First-principles data

formula  case  theory  remark  C_Q(¹⁷O) [MHz]  quadrupolar asymmetry parameter η_Q
amorphous InGaZnO4 (cooled at 270 K/ps)  O atom (neighbours Ga at 1.84 Å (which has 4 O), Zn at 1.97 Å (4 O), In at 2.08 Å (3 O); 2.93 Å from the defect) at an O vacancy holding one H (charge -1; as H on metal; the missing O was bonded to 1 In and 3 Zn; nearest metals In at 1.6 Å, In at 1.8 Å, Zn at 2.0 Å, Zn at 3.6 Å and In at 3.9 Å)  DFT-r2SCAN  such values missed their lab check; a learned potential made the glass; metals trap two of the electrons, and in HSE06 such forms are almost never as stable as charge +1; includes a lasting rearrangement of the glass  5.02  0.53